Crystal; Symmetry; Method; Result
trigonal Cm2O2S; P-3m1; r²SCAN; size of the spin moment μ_S per curium atom with spin-orbit interaction included 6.18 Bohr magnetons
orthorhombic V4WMo3; Pmmm; r²SCAN; total DOS at the Fermi energy calculated with SOC 0.65 per eV per atom
orthorhombic Pd3Au; Imm2; r²SCAN; "Pd spin moment magnitude (with SOC) 0.26 Bohr magnetons; total spin mag. moment incl. SO coupling 0.76 μB per formula unit"
orthorhombic Y3Pd3Zn8; Immm; r²SCAN; "optical absorption per unit volume of a small spherical particle in water between 400 and 700 nm 22 μm²/μm³; optical absorption per unit volume of a small spherical particle in water between 700 and 1350 nm 4.1 μm²/μm³"
Sr2BeSi2O7; P-421m; r2SCAN shifted to the HSE06 gap; "absorption threshold for vertical transitions at α = 1 μm⁻¹ 7.43 eV; calculated E_onset − E_g 0.62 eV; absorption threshold for vertical transitions at α = 10 μm⁻¹ 8.14 eV; direct absorption coefficient at 589 nm 0.00 per μm; ideal solar cell efficiency η (thickness L = 0.5 μm, direct absorption) 0.0 %"
tetragonal LaBi2Cu2O4S2; I4/mmm; r2SCAN+rVV10; "absolute value of eQV_zz/h at the sulfur nucleus 5.98 MHz; highest pure quadrupole resonance frequency of sulfur 2.99 MHz"
tetragonal Mg4NiGa; I4/mcm; r²SCAN; "free-carrier plasma frequency 5.53 eV; RMS Fermi velocity 7.52 ×10⁵ m/s; figure of merit ρ_0λ 12.9 ×10⁻¹⁶ Ω m²; lowest plasma frequency ω_p 5.15 eV; maximum plasma frequency 5.71 eV; ρλ along the most favorable axis 12.3 ×10⁻¹⁶ Ω m²"
tetragonal CrSnO4; I-4m2; r2SCAN+U; density of states at the Fermi level 0.054 per eV per atom
rhombohedral Y8ZnTe4Se3; R-3m; r2SCAN+rVV10; "tellurium 5p occupation number per atom 4.6; E_F-referenced center of mass of the occupied Te 5p partial DOS -4.15 eV; selenium 4p occupation number per atom 4.6; E_F-referenced center of mass of the occupied Se 4p partial DOS -5.10 eV"
monoclinic LaMg3Ag2; C2/m; r²SCAN; formation energy from the elements -0.17 eV per atom
trigonal SrLa2Se3; P-3m1; r2SCAN+rVV10; calculated E_g 0.00 eV
Sr2Ag4InBi3; P-4m2; r2SCAN+rVV10; mean interband ε″ (800–2500 nm) 22
rhombohedral Pt2Sn5; R-3m; r²SCAN; "orbital-resolved DOS at E_F for Pt 5d (eV⁻¹ per Pt atom) 0.24; orbital-resolved DOS at E_F for Sn 5s (eV⁻¹ per Sn atom) 0.10; orbital-resolved DOS at E_F for Sn 5p (eV⁻¹ per Sn atom) 0.27"
trigonal ZnUSbO6; P-31c; HSE06; largest absolute integrated magnetization in any U atomic sphere 0.91 Bohr magnetons
Ti2Nb2C3; C2/m; r²SCAN; "CIE 1976 lightness 75; CIELAB a* (+ red, − green) 2; CIELAB b* 2; chroma (C*_ab) 3"
triclinic FeV5O12; P1; r2SCAN+U; "elastic tensor component C44 26.7 GPa; elastic tensor component C55 34.8 GPa; elastic tensor component C66 34.8 GPa; elastic tensor component C14 1.2 GPa; elastic tensor component C15 -0.2 GPa; elastic tensor component C16 -0.7 GPa"